## wurtzite AlN [P63mc], Hf on Al's site next to S on N's site, charge 0, spin 1, about C3v symmetry, nucleus: Al with 4 N at 1.86 to 1.96 Å, 2.78 Å from the atom with the most spin, mean of 3 alike
PBEsol on HSE06 geometries results
remark: the isotropic part lacks core polarization
isotropic ²⁷Al hyperfine coupling a: 8.14 MHz
axial ²⁷Al hyperfine coupling b (A∥ = a + 2b): 0.49 MHz

## α-Al2O3, lanthanum–carbon complex (La_{Al}–C_{O}), charge -1, spin 1/2, about C1 symmetry, nucleus: Al with 5 O at 1.89 to 2.04 Å and 1 C at 1.96 Å, 1.96 Å from the atom with the most spin
DD-PBE0 on HSE06 geometries results
remark: the isotropic part lacks core polarization
isotropic ²⁷Al hyperfine coupling a: -26.1 MHz
axial ²⁷Al hyperfine coupling b (A∥ = a + 2b): 1.86 MHz